[r²SCAN+rVV10] HfSiO4 with an amorphous structure, reaction Hf-O + HBr → Hf-Br + H-O of one molecule with one Hf-O bond, adsorbate-free starting structure, one typical 2.02 Å bond, first shell of the target Hf: 6 O, of the leaving O: 3 Hf at 113° and 147° to the bond (remark: a learned potential made the glass): Bader charge on the attacked Hf atom = 2.65 e, partial charge (Bader) on the leaving O = -1.32 e